Simulation summary

With GGA-PBEsol, we obtain for PdNiAuSn in I-4m2 an elastic Debye temperature of 178.0 K.
Calculations on CdB2PbO6 in R-3 with GGA-PBEsol yield an elastic Debye temperature of 412.8 K.
With r²SCAN, we obtain for Ga3SeP2 in Immm an elastic Debye temperature of 408.1 K.
With HSE, we obtain for MgHgZn2Te4 in I-42m an elastic Debye temperature of 189.4 K.
Calculations on LiCaBi in P63mc with GGA-PBEsol yield an elastic Debye temperature of 157.1 K.
Calculations on Mg4HfGe3O12 in P-1 with GGA-PBEsol yield an elastic Debye temperature of 668.6 K.
With GGA-PBEsol, we obtain for Ba2ZrTiO6 in Fm-3m an elastic Debye temperature of 568.1 K.
Calculations on InNbO4 in Cmcm with r²SCAN yield an elastic Debye temperature of 362.1 K.
With DFT-LDA, we obtain for CsCaLaI6 in P312 (remark: doubtful: it relaxed to a cell whose proportions differ from the given one's by over 8%) an elastic Debye temperature of 83.94 K.
Calculations on AuAg in P-6m2 with GGA-PBEsol yield an elastic Debye temperature of 198.5 K.
Calculations on Ni3Ag in Pm-3m with rVV10 yield an elastic Debye temperature of 379.2 K.
Calculations on InAlO3 in R3c with r²SCAN yield an elastic Debye temperature of 641.8 K.